First-principles data

formula & space group & case & theory & result \\
\hline
Mg4ZnO5 & - & (100) film, about 13 Å thick ({211} on the underlying cubic axes), with Sn for the outermost Mg & r2SCAN & electron affinity 4.3 eV \\
Ni2SeS & P-6m2 & - & PBE & density of states within about 0.2 eV of the Fermi level 0.663 states/eV per atom; mean Fermi velocity 3.597 10⁵ m/s \\